Simulation summary

CsRbMgCrH6 (P3m1), spins alternating (10-11) planes | HSEsol | largest local spin magnetic moment μ$_{spin}$: 1.996 μB
NiS2O7 (P-1) | AM05 | largest local spin magnetic moment μ$_{spin}$: 1.620 μB
Ba$_3$FeSn$_2$O$_9$ (P$\bar{3}$m1), -0.8% uniaxial strain parallel to [11$\bar{2}$0] | HSE | largest local spin magnetic moment μ$_{spin}$: 3.809 μB
Ba3IrO6 (C2/m), +2.4% biaxial strain in the (010) plane, other dimensions held | mBEEF | largest local spin magnetic moment μ$_{spin}$: 1.583 μB
MgMnSe2 (P-4m2) | LDA | largest local spin magnetic moment μ$_{spin}$: 4.404 μB
Cs2NaVClF5 (I4mm), spins alternating (110) planes | HSEsol | largest local spin magnetic moment μ$_{spin}$: 1.863 μB
CuPbF6 (P-3) | HSE (remark: doubtful) | largest local spin magnetic moment μ$_{spin}$: 1.194 μB
Mg2MnIBr5 (Cm), spins alternating (001) planes | MS0 | largest local spin magnetic moment μ$_{spin}$: 4.528 μB